DFT results

compound  space group  case  theory  remark  mean atomic volume [A^3/atom]
Cd₂MnO₃  P6₃mc, #186  -  DFT-HSE06  not the ground state  15
Cd₃Zn₃SeTe₅  P3m1, #156  at 1.5 GPa  DFT-PBEsol  -  29
CaLaAuZn  F4̄3m, #216  -  DFT-r2SCAN  -  25
ZnTiF₆  Fm3̄m, #225  -3% biaxial strain in the (001) plane  DFT-PBEsol  -  14
Ti₄C₂AsP  P6̄m2, #187  -  SCAN  -  13
Sc2InSe  R-3m  -  r²SCAN+SOC  -  22
HfTiSi  Fmmm, #69  -  DFT-PBEsol  -  17
Cs2AgBiBr6  Fm-3m  +1.5% biaxial strain in the (001) plane  PET-OMat-S (machine-learned potential)  -  38